Simulation summary

Al0.75Sc0.25N with 16.7% cation-site Ga doping in the layered-hexagonal (h-BN-type) phase, layers held planar (epitaxially strained to the (0001) plane of the wurtzite phase at 0% biaxial strain, single Al28Sc12Ga8N48 SQS) was studied in HSE06 on r2SCAN+rVV10 geometries (remark: this method missed its lab check), where its calculated bandgap (counting any defect levels) equals 3.02 eV. Within ωB97X-D3(BJ), gaseous SiClBr⁻ (doublet, anion of: bromochlorosilylene) is found to have a zero-point energy correction of 0.053 eV. Within rev-vdW-DF2, gaseous Rh(C5Me5)(cod) (from the crystal with space group P21/c, 4 formula units per primitive cell, hypothetical packing copied from the Co analogue) is found to have a dipole moment magnitude of 1.54 D, a lowest vibrational frequency in the harmonic approximation of 11 cm-1 and a mean bond length ⟨d(Rh–C)⟩ of 2.192 Å. The reaction O-H* + MoCl5 → O-MoCl4* + HCl at a full inhibitor layer of 3-hexyne (bound by hexyne + H* → C6H11*; 2.5 per nm²), less one molecule per cell, on amorphous HfO2 with 6.7 OH per nm² (1.19 nm² cell, gas at 10 Pa) was studied in transition-state theory on r2SCAN+rVV10 (remark: not checked against measurements; from a constrained structure, not a true saddle; one patch of a glass that a learned potential made; the true top may be higher; with estimated vibrations), where its kB T² d ln k/dT for the reaction from the adsorbed state at 400 °C equals 0.37 eV, its log10(ν / s⁻¹) of the reaction out of the adsorbed state at 400 °C equals 12.9, its log10 of the surface reaction rate constant relative to the adsorbed state, k in s⁻¹, T = 400 °C equals 10.1 and its log10 of the reaction probability per impingement at T = 400 °C equals 0.0. An O atom (bonded to 2 In, 1 Ga and 1 Zn at 1.94 to 2.21 Å) in amorphous In-Ga-Zn-O (In:Ga:Zn = 3:1:1) (melt-quench model no. 2, without defects) was studied in LAK on r2SCAN geometries (remark: such values missed their lab check; a learned potential made the glass), where its C_Q(¹⁷O) equals 1.54 MHz. Within HSE06 on r2SCAN geometries, an O atom (bonded to 3 In and 1 Zn; 3.41 Å from the defect) at an O vacancy (charge 0; the missing O was bonded to 2 Ga and 1 Zn; nearest metals Ga at 1.6 Å, Ga at 1.6 Å, Zn at 2.0 Å, Zn at 3.8 Å and In at 3.8 Å) in glassy InGaZnO4 (remark: such values missed their lab check; a learned potential made the glass) is found to have a C_Q(¹⁷O) of 2.55 MHz. An S atom (bonded to H and C, and to 2 Ru of the surface) of intact adsorbed PhSH on bare Ru(0001) (coverage 0.99 per nm²) was studied in RPBE ΔSCF on r2SCAN+rVV10 geometries (remark: its lab check passed, but had no case like this; at best metastable, as a reacted form is lower), where its BE(S 2p3/2) relative to the Fermi edge with single-line experimental calibration equals 164.12 eV. The nearest metal to an H on metal at interstitial H (charge -1) in amorphous indium gallium oxide with an atomic In:Ga ratio of 1:2 was studied in LAK ΔSCF on r2SCAN geometries (remark: not checked against measurements; a learned potential made the glass; some sites include a lasting rearrangement of the glass; most sites probably have a lower form), where its Ga 2p binding energy shift scatter (1σ, 4 sites where the selected atom is Ga) equals 0.29 eV and its In 3d binding energy shift scatter (1σ, 4 sites where the selected atom is In) equals 0.46 eV. an unsupported 6-cation-layer (100) slab cleaved from ferroelectric o-HfO2 (Pca21) (polar axis c, 1×2 cell, bare, doped with 1 Ti for Hf per 51 Å² cell, dopants in the outermost cation layer) was studied in one-shot HSE06 on r2SCAN+rVV10 orbitals and geometries (remark: not checked against measurements; the k-mesh can miss a band edge), where its IE (dopant-side face) equals 9.24 eV, its ionization potential on the side away from the dopants equals 8.41 eV, its electron affinity of the surface near the dopants equals 3.73 eV, its electron affinity χ on the far side of the film equals 2.90 eV and its calculated bandgap (counting any surface states) equals 5.51 eV. gaseous TeCl(NEtMe) (name: chloro(ethylmethylamido)tellurium) was studied in ωB97X-D3(BJ), where its Te–Cl interatomic distance equals 2.367 Å, its Te–N interatomic distance equals 1.953 Å and its angle subtended at Te by Cl and N equals 102 deg. Within ωB97M-V//ωB97X-D3(BJ), the gas-phase dissociation SnH(SiH3)⁺ (rearranged) → SnH⁺ + SiH3 (remark: not checked against measurements) is found to have a ΔE_diss(0 K) of 2.12 eV. the H-MoSTe/WSe2 heterobilayer with AbA CaC stacking (top layer S-Mo-Te from the bottom up) (stacking order: bottom → top, anions: uppercase, in-plane lattices: strained to match) was studied in RPA@PBEsol on r2SCAN+rVV10 geometries (remark: not checked against measurements; sensitive to the layer spacing, which this method didn't relax), where its total energy minus that of the AbA BcB stacking sequence equals 11.41 meV per unit cell.